Calculated properties

zinc-blende GaAs (F-43m), B on Ga's site next to a vacancy of As, charge +1, Cs symmetry; RPBE at r2SCAN's lattice; average B–As bond length (3 bonds of the defect B, 64-site supercell, single k-point) 2.050 Å